crystal, system, theory, remark, BE(Ru 3d5/2) relative to the Fermi edge with single-line experimental calibration [eV], Ru 3d5/2 BE shift from the substrate signal [eV]
clean Ru(0001), "Ru atom (in C10H9Ru; bonded to 10 C) of the adsorbed product of the step RuCp2 → C10H9Ru* + H* (RuCp2 dissociates at a C-H bond of a ring), coverage 0.99 per nm²", RPBE ΔSCF on r2SCAN+rVV10 geometries, "its lab check passed, but had no case like this; the product may have lower forms; less sure for a transition metal in a compound", 280.18, 0.19